At the HSE03 level, trigonal Ag2La2SiZn (P3m1) shows a density of states N(E) averaged over approximately EF ± 0.2 eV of 0.760 states/eV per atom. According to HSE06 hybrid DFT, tetragonal CuSiSr (P4/nmm) has a density of states N(E) averaged over approximately EF ± 0.2 eV of 0.373 states/eV per atom. According to MS2, cubic InMgZn (F-43m) (on the lattice of MgAuIn) has a density of states N(E) averaged over approximately EF ± 0.2 eV of 0.337 states/eV per atom and a ⟨vF⟩ of 10.71 10⁵ m/s. According to DFT (PBEsol), orthorhombic Pd2Ti (Immm) has a density of states N(E) averaged over approximately EF ± 0.2 eV of 0.578 states/eV per atom, a ⟨vF⟩ of 3.750 10⁵ m/s, a G_Hill of 50.25 GPa, an E_VRH of 138.2 GPa, a Poisson's ratio (Hill) of 0.375 and an aggregate compressional wave velocity VP of 5.079 km s⁻¹. At the AM05 level, cubic BaF6NaRb2 (Fm-3m) (remark: doubtful: the average over energy may be far from the value at the Fermi level itself, and can even change the other way) shows a density of states N(E) averaged over approximately EF ± 0.2 eV of 1.318 states/eV per atom. At the HSE06 hybrid DFT level, orthorhombic Pd2Pt (Cmcm) shows a density of states N(E) averaged over approximately EF ± 0.2 eV of 1.236 states/eV per atom. At the DFT-LDA level, orthorhombic C2NiY (Amm2) shows a density of states N(E) averaged over approximately EF ± 0.2 eV of 0.312 states/eV per atom and a ⟨vF⟩ of 3.537 10⁵ m/s. According to DFT (PBEsol), cubic PdSbZr6 (Pm-3) (on the lattice of Ti6PdSb) (remark: doubtful) has a density of states N(E) averaged over approximately EF ± 0.2 eV of 0.526 states/eV per atom. At the rev-vdW-DF2 level, Pd3TeSe5 (R3) shows a density of states N(E) averaged over approximately EF ± 0.2 eV of 0.436 states/eV per atom. According to DFT-LDA, cubic MoPt3 (Pm-3m) (on the lattice of CrPt3) has a density of states N(E) averaged over approximately EF ± 0.2 eV of 1.437 states/eV per atom, a ⟨vF⟩ of 3.160 10⁵ m/s and a largest on-site spin moment of 0.000 μB. At the DFT-LDA level, tetragonal S2V3 (I4/mmm) (at 3 GPa) shows a density of states N(E) averaged over approximately EF ± 0.2 eV of 0.687 states/eV per atom. At the r2SCAN meta-GGA level, tetragonal AgCuTi (I4mm) (on the lattice of ZrAgCu) shows a density of states N(E) averaged over approximately EF ± 0.2 eV of 0.479 states/eV per atom, a ⟨vF⟩ of 3.601 10⁵ m/s, a spin polarisation in the vicinity of the Fermi level of 37.96 %, a largest on-site spin moment of 0.599 μB, a directionally averaged bare plasma frequency of 3.345 eV and an in-plane Drude plasma frequency of 3.640 eV. According to optB88-vdW, orthorhombic Co2MoTi3 (Fmm2) has a density of states N(E) averaged over approximately EF ± 0.2 eV of 1.288 states/eV per atom. According to HSE06 hybrid DFT, ZrTiBSe (P-6m2) has a density of states N(E) averaged over approximately EF ± 0.2 eV of 0.395 states/eV per atom. At the vdW-DF2 level, orthorhombic Si6WZr2 (C222) (on the lattice of Ta2WSi6) shows a density of states N(E) averaged over approximately EF ± 0.2 eV of 0.227 states/eV per atom. At the r2SCAN meta-GGA level, tetragonal Cu2FePd (P4mm) shows a density of states N(E) averaged over approximately EF ± 0.2 eV of 0.504 states/eV per atom, a ⟨vF⟩ of 4.991 10⁵ m/s, a spin polarisation in the vicinity of the Fermi level of -41.74 % and a largest on-site spin moment of 3.188 μB.